Simulation summary

Crystal	Symmetry	System	Functional	Remark	Seebeck coefficient at 300 K and a carrier concentration of 1e+18 cm⁻³ [μV K⁻¹]	Seebeck coefficient at 300 K and a carrier concentration of 1e+19 cm⁻³ [μV K⁻¹]	Seebeck coefficient at 300 K and a carrier concentration of 1e+20 cm⁻³ [μV K⁻¹]	Seebeck coefficient at 300 K and a carrier concentration of 1e+21 cm⁻³ [μV K⁻¹]
Sr(NO3)2	Pa-3, No. 205	p-type conduction	r²SCAN+SOC	The holes are so heavy that they may hop rather than move in bands, which the calculation assumes	798	600	401	200